{"formula": "CdPb2SeTe2 (11-20) surface", "sg": "No. 156", "case": "6.6 Å thin film", "xc": "HISS", "calculated band gap Eg [eV]": 1.27}
{"formula": "B11 AgTi", "case": "Cd substitutional on Ti, 1 in every 16 substituted", "xc": "vdW-DF2", "remark": "doubtful: it includes the strain energy of another functional's geometry", "substitution energy [eV]": 0.92}
{"formula": "BiTeO4", "sg": "C2", "case": "Ge substituting for Bi (site 3 of 3), 1 in 4", "xc": "DFT-PBEsol", "a-axis length [Å]": 12.37, "unit-cell parameter b [Å]": 5.765, "lattice parameter c [Å]": 10.21, "mean distance between the dopant and its 5 nearest neighbours [Å]": 1.884, "relative variation of the volume per atom [%]": -0.795}
{"formula": "Ga2SbS4", "sg": "No. 87", "xc": "rMS-RPBEl", "remark": "doubtful: it includes the strain energy of another functional's geometry", "heat of formation [eV per atom]": -0.32}